First-principles data

[PET-MAD-S 1.6+D3(BJ) (machine-learned potential)] Mo4S3Se5 (P3m1), P3m1 order with 15% unlike pairs: energy of formation = -0.86 eV per atom
[PET-MAD-S 1.6 (machine-learned potential)] LaBi₂ (Cmce): energy of formation = -0.87 eV per atom
[PET-OMat-S (machine-learned potential)] ordered Ta₀.₅Nb₀.₅P (Imm2): energy of formation = -0.95 eV per atom
[GGA-PBE] Fe3SSe2 (P-6m2): energy of formation = -0.11 eV per atom
[r²SCAN] Ba₂ScNbO₆ (P4/mmm): energy of formation = -3.41 eV per atom
[SCAN] Pb₂ZrSnO₆ (I4mm) (remark: doubtful: it includes the strain energy of another functional's geometry): energy of formation = -2.21 eV per atom
[MACE-MPA-0 (machine-learned potential)] Fe₃Cu₃Sn₂ (P6̄m2): energy of formation = 0.10 eV per atom
[GGA-PBEsol] Ca₂TiPbO₆ (Fm3̄m): energy of formation = -2.36 eV per atom
[PBE+U] Gd₃CuSi₂ (Pnma): energy of formation = -0.63 eV per atom
[GGA-PBE] Sm₂Ni₂Cd (P4/mbm): energy of formation = -0.39 eV per atom
[SevenNet-0 (machine-learned potential)] Fe₃CoNi₂ (P4/mmm): energy of formation = -0.06 eV per atom
[r²SCAN] InBPSb (R3m): energy of formation = 0.03 eV per atom
[GGA-PBEsol] Nb₂RuPt (P4/mmm): energy of formation = -0.40 eV per atom
[TPSS] SnTaS₂Se₂ (P3m1) (remark: doubtful: it includes the strain energy of another functional's geometry): energy of formation = -0.49 eV per atom
[SevenNet-0+D3(BJ) (machine-learned potential)] ZnGa₂S₂Se₂ (Cmm2): energy of formation = -0.73 eV per atom
[PBE+U] LaCuCr3O8 (P3m1): energy of formation = -2.24 eV per atom